Relaxed structures from a DFT study of the gas-phase protolysis Hf(NH2)F3 + NH3 → Hf(NH2)2F2 + HF

They can include metastable forms and fragments. Learned potentials proposed many of the starting structures.

The reactants' complex (3 F, 5 H, 1 Hf and 2 N atoms, singlet), relaxed in ωB97X-D3(BJ):
11
pbc="F F F"
Hf 0.545 -0.453 -0.816
F 2.088 -0.84 0.295
F 0.644 1.212 -1.809
F 0.69 -1.776 -2.209
N -1.295 -1.048 -0.136
H -1.776 -1.827 -0.568
H -1.872 -0.692 0.611
N 0.259 1.165 0.961
H -0.556 1.757 0.828
H 1.076 1.769 0.964
H 0.198 0.733 1.878
